Relaxed structures from a DFT study of these cases:
- bis(ethylcyclopentadienyl)ruthenium adsorbed on a full inhibitor layer of butylphosphonic acid (bound by BuPO3H2 + OH* → PC4H10O3* + H2O; 3.4 per nm²) on amorphous MoO3 with 4.1 OH per nm² (a model of molybdenum's native oxide)
- the reaction Ru(EtCp)2 → C14H17Ru* + H* (by C-H scission; Ru(EtCp)2 = bis(ethylcyclopentadienyl)ruthenium) at a full inhibitor layer of butylphosphonic acid (bound by BuPO3H2 + OH* → PC4H10O3* + H2O; 3.4 per nm²) on amorphous MoO3 with 4.1 OH per nm² (a model of molybdenum's native oxide)
- the reaction [C4H9O3P]H* + Ru(EtCp)2 → [C4H9O3P]Ru(EtCp)* + EtCpH (Ru(EtCp)2 = bis(ethylcyclopentadienyl)ruthenium) at a full inhibitor layer of butylphosphonic acid (bound by BuPO3H2 + OH* → PC4H10O3* + H2O; 3.4 per nm²) on amorphous MoO3 with 4.1 OH per nm² (a model of molybdenum's native oxide)
- bis(ethylcyclopentadienyl)ruthenium adsorbed on a full inhibitor layer of butylphosphonic acid (bound by BuPO3H2 + OH* → PC4H10O3* + H2O; 3.4 per nm²), less one molecule per cell, on amorphous MoO3 with 4.1 OH per nm² (a model of molybdenum's native oxide)
- the reaction Ru(EtCp)2 → C14H17Ru* + H* (by C-H scission; Ru(EtCp)2 = bis(ethylcyclopentadienyl)ruthenium) at a full inhibitor layer of butylphosphonic acid (bound by BuPO3H2 + OH* → PC4H10O3* + H2O; 3.4 per nm²), less one molecule per cell, on amorphous MoO3 with 4.1 OH per nm² (a model of molybdenum's native oxide)
- the reaction [C4H9O3P]H* + Ru(EtCp)2 → [C4H9O3P]Ru(EtCp)* + EtCpH (Ru(EtCp)2 = bis(ethylcyclopentadienyl)ruthenium) at a full inhibitor layer of butylphosphonic acid (bound by BuPO3H2 + OH* → PC4H10O3* + H2O; 3.4 per nm²), less one molecule per cell, on amorphous MoO3 with 4.1 OH per nm² (a model of molybdenum's native oxide)
- the reaction O-H* + Ru(EtCp)2 → O-Ru(EtCp)* + EtCpH (Ru(EtCp)2 = bis(ethylcyclopentadienyl)ruthenium) at a full inhibitor layer of butylphosphonic acid (bound by BuPO3H2 + OH* → PC4H10O3* + H2O; 3.4 per nm²), less one molecule per cell, on amorphous MoO3 with 4.1 OH per nm² (a model of molybdenum's native oxide)

They can include metastable forms and reference structures, such as a clean host or a free molecule. Learned potentials proposed many of the starting structures, and made any amorphous part.

A slab (C34H69Mo24O85P5Ru), relaxed in r2SCAN+rVV10 with the first 43 atoms held:
218
Lattice="13 0 0 -6.5 11.2583 0 0 0 32.5" pbc="T T F"
O -2.151 4.494 6
O -0.95 9.185 7.229
O 8.567 1.091 7.396
Mo -2.117 4.834 7.626
O -1.539 6.527 7.747
O 6.435 5.624 7.984
O 9.152 5.327 8.115
O -0.499 4.087 8.322
O 10.257 3.019 8.43
O 5.813 8.746 8.506
O 2.169 2.164 8.592
O 3.189 4.625 8.637
Mo -1.074 8.255 8.609
O 0.763 7.199 8.722
Mo 8.963 1.84 8.828
O 2.924 8.847 8.979
O 7.749 3.328 9.081
Mo 7.602 5.463 9.164
O -2.623 8.65 9.317
O 4.824 2.537 9.488
Mo 2.947 3.269 9.6
O 0.022 9.267 9.84
O 9.829 0.616 9.915
O -0.38 1.605 9.937
O 7.693 7.056 9.885
Mo 1.635 8.255 9.87
Mo -0.291 3.282 9.985
O -5.095 9.765 10.029
O 7.378 1.193 10.089
Mo 6.277 8.704 10.109
O -2.503 11.09 10.23
Mo 6.331 2.698 10.397
O 1.331 3.843 10.587
O 6.424 4.612 10.554
O -1.199 6.78 10.633
O 5.244 7.024 10.683
O 5.21 9.742 10.908
Mo -3.538 9.984 10.949
O 9.081 5.018 10.977
O -1.529 3.874 11.064
O 2.178 7.141 11.236
O 3.85 4.557 11.278
O 2.118 9.838 11.312
O 3.068 2.112 11.493
Mo 8.971 0.261 11.672
O 9.056 2.449 11.733
Mo 4.953 5.719 11.869
O -2.669 8.665 12.043
O 5.988 2.502 12.06
Mo -1.472 7.271 12.246
Mo 9.684 4.037 12.287
O -4.227 10.964 12.265
O 7.305 8.208 12.486
O 10.273 0.189 12.706
O 0.2 7.709 12.78
O 4.691 0.352 12.911
O 7.503 0.545 12.966
O -2.123 5.837 12.981
Mo 2.966 1.449 13.089
O 6.135 5.073 13.082
O 1.53 5.151 13.077
O 3.846 6.518 13.097
Mo 1.936 6.771 13.13
O -1.747 3.07 13.387
O 1.233 2.12 13.468
O 8.671 4.427 13.626
Mo 6.025 1.202 13.849
O 4.123 2.379 14.051
Mo 7.151 8.342 14.209
O 2.565 8.389 14.267
Mo -0.365 2.603 14.398
O 6.104 9.766 14.573
O 2.695 0.091 14.699
O 6.716 2.797 14.652
O -1.645 8.294 14.779
Mo 6.587 4.701 14.938
O 6.594 6.809 14.889
O 1.12 6.7 15.032
O -4.267 8.433 15.04
H -0.133 9.059 15.228
O 5.926 0.318 15.301
O 12.161 1.158 15.311
O -0.096 3.905 15.415
P 1.73 8.042 15.522
O 3.547 10.559 15.577
O 5.157 4.744 15.789
O 0.66 9.138 15.804
O -2.736 6.136 16.011
Mo -2.66 7.929 16.113
Mo 5.124 10.572 16.149
O 1.816 2.115 16.196
O 7.888 4.772 16.274
Mo 2.266 0.5 16.365
H 7.427 2.357 16.37
O 10.389 3.572 16.566
O -5.683 10.917 16.818
H 3.658 7.922 16.855
C 2.595 7.77 17.044
O 5.282 9.078 16.978
O -2.911 9.826 16.958
H -0.333 11.057 16.965
O 7.691 1.827 17.146
H 1.929 4.14 17.067
Mo 9.527 4.821 17.24
H 2.459 6.7 17.227
O -1.492 7.803 17.599
H 0.027 2.305 17.682
O 8.751 7.211 17.68
O 11.256 0.37 17.771
O 3.644 0.771 17.783
H 5.822 7.705 17.752
O -0.636 10.752 17.855
P -2.165 10.649 18.044
C 1.827 4.41 18.116
H -1.698 6.991 18.116
H 2.351 9.644 18.104
H 1.035 5.157 18.18
O 6.294 7.044 18.31
H 1.032 8.522 18.333
C 2.122 8.582 18.25
H 5.873 3.96 18.367
H 2.764 4.87 18.44
P 7.686 2.469 18.59
O 8.574 3.745 18.622
H 5.307 2.323 18.665
C 0.147 2.562 18.735
P 7.714 7.596 18.749
H 2.287 2.442 18.829
O -2.382 5.526 18.782
C 6.043 3.066 18.98
C 1.511 3.2 18.981
H -0.65 3.271 18.968
O 7.663 9.082 19.029
P 11.615 0.242 19.269
H 6.448 9.661 19.344
H 0.063 6.741 19.352
H 0.889 0.668 19.461
O 8.153 1.411 19.536
C 2.774 8.075 19.532
H 3.857 8.217 19.47
C 0.009 1.309 19.599
H 2.604 6.995 19.616
O 5.506 10.067 19.663
C -2.405 10.228 19.746
H 9.456 0.948 19.762
C -1.605 5.337 19.867
H 8.107 5.602 19.903
H -3.483 10.067 19.852
H 1.569 3.476 20.038
C -0.334 5.991 20.019
H -1.901 9.278 19.951
O 10.404 0.631 20.121
H 4.404 1.077 20.105
H 4.404 4.923 20.23
C 8.026 6.641 20.231
H 3.756 3.312 20.425
H 9.915 2.835 20.493
C 5.898 3.398 20.468
C 4.628 0.134 20.612
H -3.98 6.909 20.605
H 5.718 0.066 20.66
H -0.022 1.561 20.665
H 2.329 9.865 20.673
C 4.532 3.99 20.792
H 6.682 4.099 20.768
C 2.223 8.782 20.761
H 5.978 6.497 20.874
H 1.162 8.549 20.894
C -1.772 4.421 20.966
H 6.063 2.491 21.058
C 0.359 5.367 21.099
H 9.138 4.209 21.213
C 10.031 3.582 21.272
C 6.949 6.739 21.319
H 1.372 5.585 21.405
H 6.612 8.871 21.373
H 2.327 1.473 21.472
H -4.547 11.007 21.553
C -0.521 4.399 21.676
H 2.75 8.473 21.666
H -3.234 8.625 21.81
Ru -1.349 6.357 21.914
C 4.028 0.243 22.014
C 2.538 0.548 22.018
H 7.151 5.946 22.05
C 6.823 8.06 22.07
H -0.608 9.17 22.212
C 4.327 4.244 22.279
H 4.561 1.052 22.523
H -0.298 3.767 22.523
H 3.341 4.671 22.481
C -2.566 8.093 22.467
C 10.089 2.888 22.623
H 4.758 7.753 22.647
H 7.769 8.305 22.56
H -2.277 10.602 22.595
H 10.909 2.168 22.665
H 5.072 4.939 22.67
C -1.182 8.385 22.682
H 9.166 2.335 22.799
H 4.406 3.316 22.852
H 2.165 0.668 23.037
C 5.716 7.994 23.115
C -2.917 6.992 23.305
H 10.222 3.609 23.435
H 9.111 6.529 23.378
H 1.391 7.886 23.461
H 5.601 8.946 23.637
C -0.672 7.475 23.662
H 1.175 5.399 23.907
H 5.922 7.224 23.864
C -1.754 6.616 24.04
C 0.715 7.491 24.223
C 1.215 6.137 24.71
H -1.696 5.807 24.752
H 2.246 6.208 25.06
H 0.745 8.207 25.054
H 0.611 5.761 25.538

A slab (C34H69Mo24O85P5Ru), relaxed in r2SCAN+rVV10 with the first 43 atoms held:
218
Lattice="13 0 0 -6.5 11.2583 0 0 0 32.5" pbc="T T F"
O -2.151 4.494 6
O -0.95 9.185 7.229
O 8.567 1.091 7.396
Mo -2.117 4.834 7.626
O -1.539 6.527 7.747
O 6.435 5.624 7.984
O 9.152 5.327 8.115
O -0.499 4.087 8.322
O 10.257 3.019 8.43
O 5.813 8.746 8.506
O 2.169 2.164 8.592
O 3.189 4.625 8.637
Mo -1.074 8.255 8.609
O 0.763 7.199 8.722
Mo 8.963 1.84 8.828
O 2.924 8.847 8.979
O 7.749 3.328 9.081
Mo 7.602 5.463 9.164
O -2.623 8.65 9.317
O 4.824 2.537 9.488
Mo 2.947 3.269 9.6
O 0.022 9.267 9.84
O 9.829 0.616 9.915
O -0.38 1.605 9.937
O 7.693 7.056 9.885
Mo 1.635 8.255 9.87
Mo -0.291 3.282 9.985
O -5.095 9.765 10.029
O 7.378 1.193 10.089
Mo 6.277 8.704 10.109
O -2.503 11.09 10.23
Mo 6.331 2.698 10.397
O 1.331 3.843 10.587
O 6.424 4.612 10.554
O -1.199 6.78 10.633
O 5.244 7.024 10.683
O 5.21 9.742 10.908
Mo -3.538 9.984 10.949
O 9.081 5.018 10.977
O -1.529 3.874 11.064
O 2.178 7.141 11.236
O 3.85 4.557 11.278
O 2.118 9.838 11.312
O 3.075 2.105 11.495
Mo 8.982 0.255 11.663
O 9.065 2.448 11.744
Mo 4.899 5.755 11.9
O 5.985 2.488 12.063
O -2.708 8.663 12.051
Mo -1.507 7.264 12.24
Mo 9.683 4.045 12.288
O -4.237 10.973 12.266
O 7.296 8.217 12.506
O 10.279 0.181 12.703
O 0.11 7.748 12.839
O 4.694 0.304 12.907
O 7.498 0.534 12.967
O -2.148 5.826 12.989
Mo 2.934 1.445 13.086
O 1.332 5.149 13.08
O 6.147 5.08 13.077
O 3.817 6.485 13.117
Mo 1.83 6.746 13.143
O -1.745 3.088 13.399
O 1.242 2.15 13.477
O 8.663 4.43 13.627
Mo 6.003 1.16 13.813
O 4.128 2.34 14.04
Mo 7.128 8.364 14.224
O 2.476 8.392 14.275
Mo -0.367 2.643 14.413
O 6.703 2.82 14.623
O 6.098 9.806 14.552
O 2.684 0.098 14.713
Mo 6.596 4.664 14.896
O 6.525 6.845 14.868
O -1.699 8.354 14.858
O 1.091 6.67 15.143
O -4.309 8.483 15.088
O 5.946 0.334 15.302
O 12.155 1.184 15.299
H -0.109 9.111 15.268
O -0.153 3.92 15.471
P 1.704 8.016 15.559
O 3.542 10.574 15.565
O 5.139 4.724 15.71
O 0.644 9.126 15.889
O -2.746 6.147 16.036
Mo 5.116 10.6 16.136
O 1.805 2.146 16.183
O 7.844 4.811 16.231
Mo -2.704 7.946 16.168
Mo 2.249 0.53 16.371
H 7.388 2.39 16.394
O 10.329 3.561 16.655
O -5.704 10.958 16.828
H 3.669 7.991 16.862
O 5.299 9.107 16.961
O -2.954 9.855 16.995
H -0.353 11.048 16.983
H 1.932 4.166 17.078
C 2.617 7.801 17.069
O 7.654 1.872 17.174
Mo 9.513 4.86 17.284
H 2.527 6.729 17.263
H -0.002 2.324 17.678
O 8.704 7.196 17.698
O -1.548 7.848 17.66
O 11.228 0.393 17.759
O 3.622 0.807 17.796
H 5.786 7.721 17.752
O -0.668 10.774 17.879
C 1.784 4.439 18.121
H 0.975 5.169 18.146
H 2.365 9.664 18.146
P -2.197 10.683 18.068
H -1.74 7.032 18.176
O 6.246 7.062 18.325
C 2.136 8.601 18.28
H 5.788 3.981 18.383
H 1.045 8.543 18.354
H 2.697 4.925 18.476
P 7.626 2.526 18.613
O 8.473 3.834 18.628
H 5.25 2.336 18.695
C 0.109 2.584 18.731
H 2.249 2.475 18.841
O -2.399 5.544 18.804
P 7.667 7.604 18.765
C 5.974 3.094 19.001
C 1.468 3.229 18.985
H -0.691 3.291 18.956
O 7.636 9.093 19.027
P 11.582 0.26 19.257
H 6.426 9.681 19.333
H 0.053 6.774 19.373
H 0.853 0.696 19.465
H 3.854 8.219 19.522
C -0.03 1.333 19.597
O 8.125 1.491 19.566
H 2.589 7.007 19.645
C 2.769 8.086 19.568
O 5.481 10.087 19.649
H 9.428 0.98 19.76
C -2.441 10.27 19.772
C -1.615 5.368 19.89
H 8.062 5.622 19.935
H -3.52 10.11 19.875
H 1.515 3.506 20.043
C -0.345 6.024 20.039
H -1.94 9.319 19.978
O 10.365 0.634 20.109
H 4.364 1.117 20.137
H 4.339 4.957 20.257
C 7.977 6.662 20.255
H 9.935 2.848 20.473
H 3.692 3.345 20.451
C 5.834 3.433 20.489
C 4.589 0.174 20.641
H 8.97 6.938 20.627
H 5.679 0.106 20.691
H -0.069 1.587 20.662
H 2.339 9.873 20.719
C 4.469 4.023 20.817
H 6.618 4.137 20.783
C 2.208 8.791 20.794
H 5.93 6.512 20.897
H 1.14 8.581 20.903
C -1.779 4.444 20.981
H 6.005 2.529 21.082
C 0.343 5.404 21.123
H 9.129 4.21 21.185
C 10.027 3.593 21.259
C 6.899 6.764 21.34
H 1.353 5.629 21.436
H 6.53 8.89 21.38
H 2.289 1.507 21.493
H -4.59 11.043 21.583
C -0.532 4.429 21.696
H 2.708 8.462 21.708
H -3.267 8.648 21.807
Ru -1.379 6.382 21.928
C 3.986 0.277 22.043
C 2.496 0.585 22.043
H 7.105 5.977 22.078
C 6.764 8.09 22.081
H -0.645 9.194 22.239
C 4.269 4.273 22.305
H -0.31 3.799 22.544
H 3.285 4.701 22.511
C -2.605 8.114 22.468
H 4.52 1.082 22.558
C 10.064 2.892 22.608
H 7.713 8.353 22.555
H -2.322 10.632 22.62
H 10.896 2.187 22.667
H 5.017 4.966 22.696
H 4.714 7.75 22.689
C -1.224 8.408 22.701
H 9.147 2.322 22.757
H 4.348 3.344 22.875
H 2.124 0.711 23.062
C 5.673 8.014 23.141
C -2.965 7.012 23.3
H 10.164 3.612 23.424
H 9.062 6.548 23.362
H 1.338 7.923 23.515
C -0.725 7.497 23.685
H 5.546 8.968 23.656
H 1.136 5.43 23.921
H 5.904 7.255 23.895
C -1.81 6.635 24.049
C 0.656 7.513 24.263
C 1.158 6.154 24.737
H -1.76 5.824 24.759
H 2.182 6.227 25.104
H 0.67 8.216 25.105
H 0.543 5.76 25.548

A slab (C20H51Mo24O85P5), relaxed in r2SCAN+rVV10 with the first 43 atoms held:
185
Lattice="13 0 0 -6.5 11.2583 0 0 0 32.5" pbc="T T F"
O -2.151 4.494 6
O -0.95 9.185 7.229
O 8.567 1.091 7.396
Mo -2.117 4.834 7.626
O -1.539 6.527 7.747
O 6.435 5.624 7.984
O 9.152 5.327 8.115
O -0.499 4.087 8.322
O 10.257 3.019 8.43
O 5.813 8.746 8.506
O 2.169 2.164 8.592
O 3.189 4.625 8.637
Mo -1.074 8.255 8.609
O 0.763 7.199 8.722
Mo 8.963 1.84 8.828
O 2.924 8.847 8.979
O 7.749 3.328 9.081
Mo 7.602 5.463 9.164
O -2.623 8.65 9.317
O 4.824 2.537 9.488
Mo 2.947 3.269 9.6
O 0.022 9.267 9.84
O 9.829 0.616 9.915
O -0.38 1.605 9.937
O 7.693 7.056 9.885
Mo 1.635 8.255 9.87
Mo -0.291 3.282 9.985
O -5.095 9.765 10.029
O 7.378 1.193 10.089
Mo 6.277 8.704 10.109
O -2.503 11.09 10.23
Mo 6.331 2.698 10.397
O 1.331 3.843 10.587
O 6.424 4.612 10.554
O -1.199 6.78 10.633
O 5.244 7.024 10.683
O 5.21 9.742 10.908
Mo -3.538 9.984 10.949
O 9.081 5.018 10.977
O -1.529 3.874 11.064
O 2.178 7.141 11.236
O 3.85 4.557 11.278
O 2.118 9.838 11.312
O 2.962 2.065 11.462
Mo 9.029 0.25 11.641
O 9.044 2.432 11.663
Mo 4.93 5.736 11.868
O -2.655 8.614 12.007
O 5.994 2.487 12.062
Mo 9.648 4.008 12.282
Mo -1.499 7.222 12.267
O -4.1 10.89 12.347
O 7.279 8.292 12.459
O 10.305 0.188 12.713
O 0.226 7.636 12.776
O 7.532 0.537 12.85
O -2.172 5.756 12.922
O 1.51 5.128 12.96
O 6.137 5.103 13.049
Mo 2.675 1.695 13.145
O 3.845 6.516 13.108
Mo 1.895 6.741 13.11
O 0.816 1.972 13.256
O 11.123 3.029 13.347
O 4.603 0.798 13.427
O 8.602 4.332 13.632
Mo 6.237 1.23 13.919
O 3.28 3.06 13.922
Mo 7.252 8.388 14.196
O 2.527 8.361 14.314
Mo -0.572 2.493 14.45
O -1.696 7.87 14.532
O 6.442 2.915 14.621
O 6.193 9.738 14.708
O 6.684 6.808 14.832
O 2.48 0.612 14.934
Mo 6.517 4.817 14.95
O -4.16 8.562 14.891
O 1.277 6.488 15.028
O 6.487 0.319 15.338
O 0.157 3.772 15.255
O 12.335 1.018 15.462
P 1.925 7.787 15.605
O 5.045 4.911 15.729
O -3.036 5.879 15.711
O 10.657 3.127 15.847
O 3.676 10.358 15.878
Mo -2.507 7.625 16.036
O 0.853 8.754 16.176
O 7.715 4.765 16.263
Mo 5.279 10.447 16.381
H 4.067 7.549 16.616
H 0.116 8.27 16.639
Mo 2.226 0.675 16.687
Mo 9.671 4.241 16.695
O -2.476 9.661 16.651
H -0.068 11.015 16.76
H 3.001 6.18 16.878
C 3.048 7.273 16.895
O 1.717 2.221 17.119
O -1.197 7.405 17.125
O -5.525 10.819 17.117
O 5.544 8.979 17.191
H 5.79 2.21 17.604
O 8.583 2.844 17.605
O -3.97 7.555 17.573
O -0.363 10.75 17.683
O 3.809 0.514 17.828
H 5.781 3.955 17.847
P -1.87 10.437 17.816
O 11.436 0.292 17.993
O -2.479 4.747 18.053
H -0.654 2.688 18.196
C 5.936 2.995 18.349
C 2.713 7.803 18.292
H 2.912 8.879 18.332
H 1.645 7.672 18.503
O 7.064 6.528 18.838
P 7.649 3.015 18.852
H 0.046 4.817 18.897
P 8.305 7.468 18.901
H 3.929 2.936 19.062
H 7.33 5.582 19.134
H 4.589 7.15 19.111
H -1.535 8.66 19.222
C -0.611 2.826 19.278
H 3.269 6.005 19.31
H 1.336 3.73 19.367
C 3.525 7.071 19.352
O 7.867 8.878 19.36
C -1.97 9.65 19.397
P 11.764 0.142 19.491
C 4.931 2.85 19.499
H 6.926 9.234 19.509
H 0.84 1.235 19.567
H -1.629 3.061 19.607
C 0.3 4.01 19.59
O 7.949 4.266 19.611
H -3.028 9.521 19.628
H 8.766 1.366 19.745
O 7.846 1.694 19.694
C -0.162 1.509 19.915
H 5 1.84 19.906
H 9.629 5.798 19.882
O 5.716 10.065 19.967
O 10.348 0.487 20.213
H 5.139 4.871 20.23
C -3.638 6.809 20.191
H -2.713 7.38 20.236
H -0.237 10.65 20.233
C -1.242 10.354 20.544
C 5.069 3.857 20.638
H 4.725 0.015 20.805
C 3.271 7.607 20.753
H 3.63 8.636 20.833
H 3.645 11.058 20.859
H -0.12 1.562 21.007
C 0.176 4.518 21.021
H 2.206 7.589 21.001
H 2.955 4.009 21.096
H 6.005 3.685 21.175
H -0.851 4.836 21.225
H 0.832 5.373 21.198
H 7.713 6.27 21.477
H 3.801 7.02 21.507
H -0.635 8.532 21.512
C 3.893 3.764 21.599
C 8.677 6.781 21.558
H 0.439 3.753 21.756
C -1.163 9.457 21.775
H 8.465 7.803 21.891
H 3.794 2.751 22.002
H -2.175 9.158 22.074
H 9.714 5.038 22.244
H 4.006 4.446 22.443
C -3.468 6.06 22.594
H -2.487 6.545 22.657
H 0.559 10.427 22.661
C -0.459 10.142 22.937
H -0.986 11.052 23.232
H -0.4 9.49 23.81
H 7.912 5.521 23.926
C 8.877 6.03 23.967
H 8.7 7.042 24.34
H 9.499 5.509 24.697

A slab (C27H59Mo24O85P5Ru), relaxed in r2SCAN+rVV10 with the first 43 atoms held:
201
Lattice="13 0 0 -6.5 11.2583 0 0 0 32.5" pbc="T T F"
O -2.151 4.494 6
O -0.95 9.185 7.229
O 8.567 1.091 7.396
Mo -2.117 4.834 7.626
O -1.539 6.527 7.747
O 6.435 5.624 7.984
O 9.152 5.327 8.115
O -0.499 4.087 8.322
O 10.257 3.019 8.43
O 5.813 8.746 8.506
O 2.169 2.164 8.592
O 3.189 4.625 8.637
Mo -1.074 8.255 8.609
O 0.763 7.199 8.722
Mo 8.963 1.84 8.828
O 2.924 8.847 8.979
O 7.749 3.328 9.081
Mo 7.602 5.463 9.164
O -2.623 8.65 9.317
O 4.824 2.537 9.488
Mo 2.947 3.269 9.6
O 0.022 9.267 9.84
O 9.829 0.616 9.915
O -0.38 1.605 9.937
O 7.693 7.056 9.885
Mo 1.635 8.255 9.87
Mo -0.291 3.282 9.985
O -5.095 9.765 10.029
O 7.378 1.193 10.089
Mo 6.277 8.704 10.109
O -2.503 11.09 10.23
Mo 6.331 2.698 10.397
O 1.331 3.843 10.587
O 6.424 4.612 10.554
O -1.199 6.78 10.633
O 5.244 7.024 10.683
O 5.21 9.742 10.908
Mo -3.538 9.984 10.949
O 9.081 5.018 10.977
O -1.529 3.874 11.064
O 2.178 7.141 11.236
O 3.85 4.557 11.278
O 2.118 9.838 11.312
O 2.947 2.064 11.481
Mo 9.043 0.245 11.642
O 9.08 2.421 11.652
Mo 4.934 5.736 11.866
O -2.679 8.601 11.986
O 6.005 2.488 12.066
Mo 9.667 4.006 12.267
Mo -1.506 7.216 12.271
O -4.104 10.883 12.355
O 7.139 8.295 12.524
O 10.319 0.176 12.716
O 0.208 7.613 12.802
O 7.556 0.547 12.867
O 1.513 5.11 12.947
O -2.163 5.734 12.911
O 6.166 5.102 13.065
O 3.86 6.506 13.099
Mo 1.893 6.722 13.113
Mo 2.693 1.659 13.159
O 0.83 1.932 13.317
O 11.2 3.042 13.312
O 4.618 0.762 13.393
O 8.659 4.257 13.66
Mo 6.238 1.208 13.921
O 3.309 3.015 13.944
O 2.535 8.362 14.321
Mo 7.123 8.372 14.262
Mo -0.55 2.549 14.462
O -1.776 7.88 14.461
O 6.416 2.896 14.641
Mo 6.396 4.788 14.947
O 6.523 6.81 14.899
O -4.272 8.503 14.923
O 6.097 9.717 14.864
O 2.54 0.568 14.971
O 1.344 6.446 15.058
O 0.219 3.839 15.195
O 6.463 0.293 15.339
O 12.342 1.025 15.492
O -3.13 5.869 15.622
P 1.95 7.769 15.609
O 4.921 4.861 15.717
O 10.769 3.16 15.792
O 3.663 10.478 15.893
Mo -2.56 7.575 15.97
O 0.838 8.703 16.16
O 7.619 4.813 16.27
Mo 5.231 10.693 16.422
Mo 9.592 4.165 16.569
H 4.094 7.641 16.645
H 0.091 8.198 16.583
O -2.548 9.598 16.611
Mo 2.277 0.609 16.722
H -0.116 10.906 16.751
H 3.08 6.24 16.935
C 3.084 7.335 16.924
O -1.219 7.329 17.017
O 1.816 2.177 17.133
O -5.548 10.823 17.117
O 8.549 2.745 17.332
H 5.838 2.062 17.524
O 5.47 9.185 17.46
O -3.931 7.531 17.616
H 7.128 5.836 17.662
O -0.405 10.588 17.654
P -1.901 10.267 17.821
H 5.919 3.777 17.909
O 3.779 0.34 17.951
O 11.403 0.513 17.953
O -2.705 4.745 17.968
H -0.724 3.001 18.117
H 6.201 9.104 18.126
C 6.047 2.775 18.328
C 2.712 7.887 18.305
H 2.837 8.974 18.315
O 6.902 6.482 18.361
H 1.652 7.694 18.513
P 7.789 2.624 18.749
H 0.042 5.139 18.804
P 8.139 7.366 18.8
H 4.054 2.615 19.076
H -1.741 8.314 19.056
O 7.972 1.137 19.175
C -0.651 3.159 19.196
H 1.329 4 19.15
H 4.617 7.36 19.151
O 7.514 8.679 19.279
C -1.94 9.351 19.346
H 3.357 6.169 19.416
C 3.559 7.248 19.399
P 11.562 0.532 19.539
H 0.734 1.513 19.505
C 5.068 2.587 19.49
H -1.649 3.436 19.547
C 0.322 4.306 19.458
H 8.893 0.964 19.594
O 8.277 3.648 19.693
H -2.965 9.393 19.729
H 9.459 5.684 19.801
H 5.197 1.589 19.919
C -0.25 1.845 19.855
H 0.057 9.974 19.909
O 5.684 10.434 19.89
H 5.149 4.633 20.142
O 10.252 0.799 20.194
C 8.935 6.562 20.183
C -0.912 9.813 20.386
C 5.178 3.633 20.591
H -3.318 7.258 20.581
H 7.236 5.436 20.827
C 3.281 7.852 20.768
H 3.537 8.915 20.78
H -1.199 10.789 20.795
H -0.202 1.952 20.943
C 0.329 4.782 20.905
H 2.225 7.756 21.035
Ru 7.28 9.877 20.967
H 6.152 3.548 21.079
H 3.079 3.597 21.136
H 1.032 5.606 21.05
H -0.347 7.869 21.089
H -0.666 5.127 21.203
C 7.952 6.127 21.268
H 3.866 7.354 21.545
C -0.753 8.795 21.511
C 4.059 3.493 21.612
H 0.621 3.988 21.599
H 7.387 6.99 21.637
H 1.808 1.162 21.792
H -2.981 10.353 21.783
H -1.731 8.527 21.929
H 9.156 4.531 21.998
H 4.093 2.511 22.097
C -3.996 10.315 22.142
C 1.592 0.17 22.16
H 1.121 9.621 22.216
H 4.127 4.25 22.397
C 8.673 5.422 22.41
C 0.154 9.314 22.618
C -4.66 9.188 22.696
C -6.127 10.984 22.74
H 12.462 0.299 22.834
H 9.478 6.061 22.799
H -4.249 8.197 22.822
C 6.992 9.583 23.032
H -0.289 10.185 23.108
H 6.931 4.386 23.171
H 5.986 7.725 23.218
H 0.33 8.553 23.381
H 4.955 9.135 23.392
C 7.733 5.028 23.541
C 5.937 8.729 23.647
H 7.268 5.907 23.998
H 8.258 4.485 24.329
C 6.103 8.65 25.168
H 7.073 8.226 25.432
H 5.327 8.021 25.605
H 6.035 9.641 25.619
